Calculated properties

[vdW-DF-cx] B2 TaRu [Pm-3m] (remark: doubtful): Fermi velocity averaged over the Fermi surface = 3.131 10⁵ m/s